Simulation summary

compound	space group	case	method	result
Pt3Pd3Ge2Si	P-6	-	LDA	density of states within about 0.4 eV of the Fermi energy 0.231 states/eV per atom
(10-11) Au3 Ca2 Y2 surface	R-3m, #166	8.5 Å thick	LDA	surface energy σ 1.20 J m⁻²